Computed values

When RuO4 adsorbed on 2×1-reconstructed Ge(100) with both atoms of each dimer terminated by one H apiece (cell footprint 1.28 nm²) is calculated with r2SCAN+rVV10 (remark: not checked against measurements; an electron probably moves on adsorption), the molecular adsorption energy (negative if bound) is -0.60 eV.
When the reaction O-H* + MoO2Cl2 → O-MoO2Cl* + HCl at a full inhibitor layer of (dimethylamino)dimethyl(octyl)silane (bound by SiMe2(nOct)(NMe2) + H* → SiC10H23* + C2H7N; 2.8 per nm²), less one molecule per cell, on amorphous SiO2 surface with an OH density of 4.1 nm⁻² (1.45 nm² slab cell, gas phase at 10 Pa) is calculated with transition-state theory on r2SCAN+rVV10 (remark: not checked against measurements; one patch of a glass that a learned potential made; the reference layer relaxed to a lower form; the slab has a lower form; with estimated vibrations), the Arrhenius activation energy of the reaction from the adsorbed state (400 °C) is 0.92 eV, the log10 of the prefactor of the reaction from the adsorbed state in s⁻¹ (400 °C) is 13.2, the log10 of the rate constant of the reaction from the adsorbed state in s⁻¹ (400 °C) is 6.4, the log10 of the reverse rate constant in s⁻¹ (400 °C) is 12.3 and the log10 of the reaction probability per collision (400 °C) is -7.3.
When the reaction Hf(NMe2)4 → HfC8H24N4(H)* (in which the surface's O-H bond parts, with what it took from the surface in brackets; Hf(NMe2)4 = tetrakis(dimethylamido)hafnium) at a full inhibitor layer of 1-octanethiol (bound by OctSH + OH* → C8H17S* + H2O; 4.2 per nm²), less one molecule per cell, on amorphous HfO2 surface with an OH density of 6.7 nm⁻² (1.19 nm² slab cell, gas phase at 10 Pa) is calculated with transition-state theory on rev-vdW-DF2//r2SCAN+rVV10 (remark: not checked against measurements; from a constrained structure, not a true saddle; one patch of a glass that a learned potential made; the product can fall back, so it assumes a further step that takes 1 s; the top may be a constrained point on the way into the layer; with estimated vibrations), the log10 of the net rate per site in s⁻¹, ignoring competing reactions (150 °C) is -8.5, the log10 of the net rate per site in s⁻¹, ignoring competing reactions (250 °C) is -9.9 and the log10 of the net rate per site in s⁻¹, ignoring competing reactions (350 °C) is -11.6.
We ran transition-state theory on optB88-vdW//r2SCAN+rVV10 on H2O adsorbed on a full inhibitor layer of butylphosphonic acid (bound by BuPO3H2 + OH* → PC4H10O3* + H2O; 3.4 per nm²) on amorphous MoO3 with 4.1 OH per nm² (a model of molybdenum's native oxide) (1.46 nm² cell) (remark: r2SCAN+rVV10 missed its lab check on layers' densities and losses; one patch of a glass that a learned potential made) and found that its Arrhenius activation energy of molecular desorption (250 °C) is 0.37 eV, its log10 of the rate constant of molecular desorption in s⁻¹ (150 °C) is 11.1, its log10 of the rate constant of molecular desorption in s⁻¹ (250 °C) is 11.9, its log10 of the rate constant of molecular desorption in s⁻¹ (350 °C) is 12.5 and its log10 of the rate constant of molecular desorption in s⁻¹ (450 °C) is 12.8.
We ran transition-state theory on optB88-vdW//r2SCAN+rVV10 on Mo(CO)6 adsorbed on a full inhibitor layer of methanethiol (bound by MeSH → CH3S* + ½ H2; 6.2 per nm²), less one molecule per cell, on bare TiN(100) (1.78 nm² cell) (remark: not checked against measurements; with estimated vibrations) and found that its log10 of the rate constant of molecular desorption in s⁻¹ (150 °C) is 11.9 and its log10 of the rate constant of molecular desorption in s⁻¹ (250 °C) is 12.8.
We ran optB88-vdW//r2SCAN+rVV10 on the reaction Hf(NMe2)4 → Hf(NMe2)3* + NMe2* (Hf(NMe2)4 = tetrakis(dimethylamido)hafnium) at a full inhibitor layer of butanethiol (bound by BuSH → C4H9S* + ½ H2; 6.5 per nm²), less one molecule per cell, on pristine (110) surface of NiAl (cell footprint 0.92 nm²) (remark: not checked against measurements; a lower path may exist; a surface atom is drawn up, over an unknown barrier; an inhibitor lifts off the surface, over an unknown barrier; an unconfirmed saddle; includes a rearrangement of the surface; the inhibitors move aside, over an unknown barrier; the reference layer relaxed to a lower form) and found that its transition-state energy (relative to the separated reactants) is 1.26 eV, its activation barrier (from the adsorbed state) is 2.38 eV and its shift of the transition-state energy by the inhibitor (inhibited less uninhibited surface, each at its best site) is 2.85 eV.
When tricarbonyl(trimethylenemethane)ruthenium adsorbed on a full inhibitor layer of butanethiol (bound by BuSH → C4H9S* + ½ H2; 6.1 per nm²) on bare W(110) surface (cell footprint 1.48 nm²) is calculated with optB88-vdW//r2SCAN+rVV10 (remark: not checked against measurements), the molecular adsorption energy (negative if bound) is -0.42 eV.
When the reaction O-H* + Zr(NMe2)4 → O-Zr(NMe2)3* + HNMe2 (Zr(NMe2)4 = tetrakis(dimethylamido)zirconium) at a full inhibitor layer of butanethiol (bound by BuSH + OH* → C4H9S* + H2O; 3.0 per nm²) on hydroxylated m-ZrO2(-111) with 4.5 bridging OH/nm² (1.33 nm² slab cell, gas phase at 10 Pa) is calculated with transition-state theory on rev-vdW-DF2//r2SCAN+rVV10 (remark: not checked against measurements; an unconfirmed saddle; other bonds change too; the true top may be higher; with estimated vibrations), the log10 of the rate constant of the reaction from the adsorbed state in s⁻¹ (250 °C) is 12.8 and the log10 of the reaction probability per collision (250 °C) is -8.1.
We ran transition-state theory on rev-vdW-DF2//r2SCAN+rVV10 on the reaction [C4H9S]* + TiI4 → I* + [C4H9S]TiI3 at a full inhibitor layer of butanethiol (bound by BuSH → C4H9S* + ½ H2; 5.7 per nm²) on bare Ru(0001) (1.57 nm² cell, gas at 10 Pa) (remark: not checked against measurements; a higher saddle may lie on the way; an inhibitor lifts off the surface, over an unknown barrier; from a constrained structure, not a true saddle; includes a rearrangement of the surface; the top may be a constrained point on the way into the layer; with estimated vibrations) and found that its log10 of the net rate per site in s⁻¹, ignoring competing reactions (250 °C) is -22.2, its log10 of the net rate per site in s⁻¹, ignoring competing reactions (400 °C) is -17.5 and its log10 of the net rate per site in s⁻¹, ignoring competing reactions (550 °C) is -14.6.
We ran transition-state theory on HSE06-D3(BJ)//r2SCAN+rVV10 on the reaction N-H* + MoO2Cl2 → N-MoOCl2(OH)* at a full inhibitor layer of butanethiol (bound by BuSH + NH2* → C4H9S* + NH3; 3.4 per nm²), less one molecule per cell, on Si(100)-(2×1), with one NH2 and one H on each dimer, and every NH2 on the same side of the row (1.18 nm² cell, gas at 10 Pa) (remark: not checked against measurements; with estimated vibrations) and found that its log10 of the rate constant of the reaction from the adsorbed state in s⁻¹ (400 °C) is -4.9.
When the reaction Ru(EtCp)* + H2 → RuH* + EtCpH on amorphous TiO2 surface with an OH density of 4.1 nm⁻² and chemisorbed O-Ru(EtCp)* formed when Ru(EtCp)(NC4H4) reacts at O-H* and releases pyrrole (1.46 nm² slab cell, gas phase at 10 Pa) is calculated with transition-state theory on r2SCAN+rVV10 (remark: not checked against measurements; from a constrained structure, not a true saddle; one patch of a glass that a learned potential made; with estimated vibrations), the log10 of the net rate per site in s⁻¹, ignoring competing reactions (150 °C) is -14.4, the log10 of the net rate per site in s⁻¹, ignoring competing reactions (250 °C) is -10.2, the log10 of the net rate per site in s⁻¹, ignoring competing reactions (350 °C) is -7.7 and the log10 of the net rate per site in s⁻¹, ignoring competing reactions (450 °C) is -6.0.
When the reaction O-H* + MoO2(acac)2 → O-MoO2(acac)* + Hacac (MoO2(acac)2 = bis(acetylacetonato)dioxomolybdenum) at a full inhibitor layer of (dimethylamino)trimethylsilane (bound by SiMe3(NMe2) + H* → SiC3H9* + C2H7N; 2.7 per nm²), less one molecule per cell, on amorphous Al2O3 surface with an OH density of 7.2 nm⁻² (1.11 nm² slab cell, gas phase at 10 Pa) is calculated with transition-state theory on ωB97M-V//r2SCAN+rVV10 (remark: not checked against measurements; one patch of a glass that a learned potential made; the slab has a lower form; with estimated vibrations), the log10 of the reverse rate constant in s⁻¹ (250 °C) is 2.7, the Arrhenius activation energy of desorption of the gaseous product (250 °C) is 0.73 eV, the log10 of the rate constant of desorption of the gaseous product in s⁻¹ (250 °C) is 10.9 and the log10 of the reaction probability per collision (250 °C) is -2.2.
We ran r2SCAN+rVV10 on the reaction O-H* + MoCl5 → O-MoCl4* + HCl at a full inhibitor layer of acetic acid (bound by AcOH + OH* → C2H3O2* + H2O; 3.4 per nm²), less one molecule per cell, on W native oxide, modeled as a-WO3 with 4.1 OH/nm² (cell footprint 1.46 nm²) (remark: not checked against measurements; an unconfirmed saddle; may be too low, as electrons probably enter the slab's coarsely sampled conduction band; one patch of a glass that a learned potential made) and found that its transition-state energy (relative to the separated reactants) is 0.31 eV, its activation barrier (from the adsorbed state) is 1.40 eV and its shift of the transition-state energy by the inhibitor (inhibited less uninhibited surface, each at its best site) is 0.51 eV.
We ran r2SCAN+rVV10 on the reaction Si(nPr)(OMe)3 → C6H15O3Si* + H* (by C-H scission, on the surface's metal atoms; Si(nPr)(OMe)3 = trimethoxy(propyl)silane) on bare cubic TaN(100), distorted (1.54 nm² cell) (remark: a structure isn't fully relaxed; its electronic state is in doubt; the ideal slab's distortion is peculiar to this cell) and found that its Bader charge of the reacting Ta atom at the transition state is 1.88 e, its Bader charge of the reacting C atom at the transition state is -0.93 e and its Bader charge of the reacting H atom at the transition state is -0.18 e.
When tris(tert-butoxy)(hydroxy)silane adsorbed on a full inhibitor layer of butanethiol (bound by BuSH → C4H9S* + ½ H2; 6.1 per nm²) on bare Cu(111) (1.48 nm² cell, gas at 10 Pa) is calculated with transition-state theory on r2SCAN+rVV10 (remark: not checked against measurements; with estimated vibrations), the log10 of the equilibrium fractional coverage by the intact molecule, ignoring reactions (250 °C) is -11.1.
We ran optB88-vdW//r2SCAN+rVV10 on the reaction Mo(NtBu)2(NMe2)2 → Mo(NtBu)2(NMe2)* + NMe2* (Mo(NtBu)2(NMe2)2 = bis(tert-butylimido)bis(dimethylamido)molybdenum) on disordered RuO2/Ru(0001) with 3.8 OH nm⁻², a stand-in for ruthenium's native oxide (cell footprint 1.57 nm²) (remark: not checked against measurements; a structure isn't fully relaxed; its electronic state is in doubt; one patch of a glass that a learned potential made) and found that its reaction energy (from the separated reactants to the adsorbed products, with the surface annealed) is -2.59 eV.